DFT results

| Formula | System | Method | Remark | Q_Bader of F (final state, incl. core-hole charge) [e] | Number of electrons gained by the adsorbate on core-hole formation from Bader analysis, which overestimates the charge transfer |
|---|---|---|---|---|---|
| clean wurtzite ZnO(10-10) | F atom (in ClF2; bonded to Cl) of reacted ClF3 (split into ClF2 (on O and Zn) and F (on Zn)), at a coverage of 0.75/nm² | r2SCAN on r2SCAN+rVV10 geometries | other products may be lower; less sure, as electrons probably drifted into a level that the hole pulls down | 0.04 | 0.47 |